DFT results

When S substituting for P in WP (P-6m2) (5.56% S) is calculated with vdW-DF-C09, the near-Fermi-level density of states (DOS, window half-width ≈ 0.4 eV) is 0.363 states/eV per atom.
We ran PBE+D3(BJ) on Nb at the Zr position (Nb_Zr) (next to 6 Te) in ordered ZrSe₀.₅Te₁.₅ (P3m1) (25% Nb doping) and found that its near-Fermi-level density of states (DOS, window half-width ≈ 0.4 eV) is 0.579 states/eV per atom.
We ran r2SCAN+SOC on a neutral vacant Ta site (Va_Ta) (site 1 of 2) in ordered Ta₀.₈Nb₀.₂N (P6̄m2) (periodic cell with 40 atoms) and found that its near-Fermi-level density of states (DOS, window half-width ≈ 0.4 eV) is 0.170 states/eV per atom.
We ran r2SCAN on P substituting for As (site 1 of 2) in Al4NAs2Sb (Pmm2) (1 in 8) and found that its near-Fermi-level density of states (DOS, window half-width ≈ 0.4 eV) is 0.061 states/eV per atom.
When HfNbN2 (P-6m2) is calculated with LDA, the near-Fermi-level density of states (DOS, window half-width ≈ 0.4 eV) is 0.355 states/eV per atom.
When ordered Ta₀.₅Nb₀.₅C (P4/mmm) is calculated with vdW-DF-cx, the near-Fermi-level density of states (DOS, window half-width ≈ 0.4 eV) is 0.337 states/eV per atom.
We ran r2SCAN on Zr at the La position (Zr_La) in LaAl₆ (P4/nbm) (1 of 4 replaced) and found that its near-Fermi-level density of states (DOS, window half-width ≈ 0.4 eV) is 0.287 states/eV per atom.
When a neutral O interstitial in Ir2P (Fm-3m) (24-atom cell) is calculated with r2SCAN, the near-Fermi-level density of states (DOS, window half-width ≈ 0.4 eV) is 0.352 states/eV per atom.
When a neutral H interstitial defect (Hᵢ) in ordered Mg₁.₅Zn₀.₅In (P6̄2m) (periodic cell with 36 atoms) is calculated with r2SCAN, the near-Fermi-level density of states (DOS, window half-width ≈ 0.4 eV) is 0.382 states/eV per atom.
We ran PBEsol on Ir3Te5Se (Cm) and found that its near-Fermi-level density of states (DOS, window half-width ≈ 0.4 eV) is 0.231 states/eV per atom and its ΔH_mix relative to IrTe₂ (C2/m) and IrSe₂ (C2/m) is -2.892 meV atom⁻¹.
We ran r2SCAN on Ni on a lattice site (Ni_Mn) in Mn (Fm3̄m) (1 of 27 replaced) (remark: doubtful) and found that its near-Fermi-level density of states (DOS, window half-width ≈ 0.4 eV) is 1.333 states/eV per atom.
When InFeO₃ (P6₃/mmc) is calculated with PBEsol (remark: doubtful), the near-Fermi-level density of states (DOS, window half-width ≈ 0.4 eV) is 0.592 states/eV per atom and the degree of spin polarisation around E_F is -65.34 %.